crystal	space group	system	functional	result
ordered Cd0.4Hg0.6Te0.1S0.3Se0.6	#6	-	Stillinger-Weber (force field)	VRH shear modulus G 24.10 GPa; Hill Young's modulus EH 62.97 GPa; Poisson's ratio (Voigt–Reuss–Hill average) 0.306; speed of sound (longitudinal, polycrystalline) 3.492 km/s; transverse sound velocity vt of the polycrystalline aggregate 1.845 km/s; Debye temperature (elastic) 203.3 K
Pt2CuAl4	#139	-	EAM (force field)	VRH shear modulus G 39.89 GPa; Hill Young's modulus EH 106.5 GPa; second-order elastic constant C11 190.6 GPa; second-order elastic constant C12 77.99 GPa; second-order elastic constant C13 89.83 GPa; second-order elastic constant C33 108.5 GPa
Ti4AlPbC2	#187	-	PET-OMat-S (machine-learned potential)	VRH shear modulus G 91.09 GPa; Hill Young's modulus EH 220.5 GPa; second-order elastic constant C11 261.0 GPa; second-order elastic constant C12 71.32 GPa; second-order elastic constant C13 57.59 GPa; second-order elastic constant C33 248.6 GPa
LiIn2AsS2	#119	-	PET-MAD-S 1.6+D3(BJ) (machine-learned potential)	VRH shear modulus G 22.50 GPa; Hill Young's modulus EH 58.23 GPa; second-order elastic constant C11 93.93 GPa; second-order elastic constant C12 22.83 GPa; second-order elastic constant C13 36.36 GPa; second-order elastic constant C33 53.72 GPa
ordered InP0.25As0.25Sb0.5	#38	at 1 GPa	MACE-MPA-0 (machine-learned potential)	VRH shear modulus G 18.12 GPa; Hill Young's modulus EH 48.60 GPa; Poisson's ratio (Voigt–Reuss–Hill average) 0.341; speed of sound (longitudinal, polycrystalline) 3.748 km/s; transverse sound velocity vt of the polycrystalline aggregate 1.841 km/s; Debye temperature (elastic) 195.1 K
ordered ZnIn0.5Al1.5O4	#8	-	MACE-MPA-0 (machine-learned potential)	VRH shear modulus G 70.89 GPa; Hill Young's modulus EH 187.7 GPa; Poisson's ratio (Voigt–Reuss–Hill average) 0.324; speed of sound (longitudinal, polycrystalline) 7.381 km/s; transverse sound velocity vt of the polycrystalline aggregate 3.770 km/s; Debye temperature (elastic) 568.7 K
La5As4Bi	#139	-	SevenNet-0 (machine-learned potential)	VRH shear modulus G 25.35 GPa; Hill Young's modulus EH 66.54 GPa; second-order elastic constant C11 87.51 GPa; second-order elastic constant C12 58.59 GPa; second-order elastic constant C13 28.00 GPa; second-order elastic constant C33 128.7 GPa
Cs2BaZn2Te4	#12	-	DFT-PBEsol	VRH shear modulus G 10.73 GPa; Hill Young's modulus EH 26.55 GPa; Poisson's ratio (Voigt–Reuss–Hill average) 0.237; speed of sound (longitudinal, polycrystalline) 2.474 km/s; transverse sound velocity vt of the polycrystalline aggregate 1.452 km/s
C6H12N4O8Ge	#2	-	r2SCAN+D3(BJ)	VRH shear modulus G 3.17 GPa; Hill Young's modulus EH 8.55 GPa; Poisson's ratio (Voigt–Reuss–Hill average) 0.348
Rb2AsSiH	#11	-	PET-MAD-S 1.6 (machine-learned potential)	VRH shear modulus G 13.35 GPa; Hill Young's modulus EH 33.56 GPa; Poisson's ratio (Voigt–Reuss–Hill average) 0.257; speed of sound (longitudinal, polycrystalline) 3.524 km/s; transverse sound velocity vt of the polycrystalline aggregate 2.015 km/s; Debye temperature (elastic) 220.1 K
HgGa2S2Se2	#1	-	SevenNet-l3i5 (machine-learned potential)	VRH shear modulus G 16.50 GPa; Hill Young's modulus EH 42.28 GPa; Poisson's ratio (Voigt–Reuss–Hill average) 0.281; speed of sound (longitudinal, polycrystalline) 3.217 km/s; transverse sound velocity vt of the polycrystalline aggregate 1.774 km/s; Debye temperature (elastic) 200.2 K
CaCoAgSi2	#119	-	SevenNet-0 (machine-learned potential)	VRH shear modulus G 25.73 GPa; Hill Young's modulus EH 70.33 GPa; second-order elastic constant C11 108.1 GPa; second-order elastic constant C12 68.14 GPa; second-order elastic constant C13 75.20 GPa; second-order elastic constant C33 155.5 GPa
LiSr2CuO4	P4/mmm	on the lattice of LiSr2AgO4	DFT-PBEsol	VRH shear modulus G 41.14 GPa; Hill Young's modulus EH 105.0 GPa; second-order elastic constant C11 207.5 GPa; second-order elastic constant C12 15.02 GPa; second-order elastic constant C13 24.29 GPa; second-order elastic constant C33 162.1 GPa
Ga5N4Sb	R3m	-	PET-MAD-S 1.6 (machine-learned potential)	VRH shear modulus G 39.05 GPa; Hill Young's modulus EH 103.4 GPa; second-order elastic constant C11 240.6 GPa; second-order elastic constant C12 94.41 GPa; second-order elastic constant C13 17.68 GPa; second-order elastic constant C33 173.7 GPa
SrAgAs	#194	-	PET-MAD-S 1.6 (machine-learned potential)	VRH shear modulus G 33.68 GPa; Hill Young's modulus EH 83.23 GPa; energy relative to the P-6m2 phase -50.30 meV/atom; Poisson's ratio (Voigt–Reuss–Hill average) 0.236; speed of sound (longitudinal, polycrystalline) 4.021 km/s; transverse sound velocity vt of the polycrystalline aggregate 2.364 km/s
Cs2CeCl6	#164	-	DFT (r2SCAN)	VRH shear modulus G 7.43 GPa; Hill Young's modulus EH 19.12 GPa; second-order elastic constant C11 27.67 GPa; second-order elastic constant C12 10.70 GPa; second-order elastic constant C13 8.83 GPa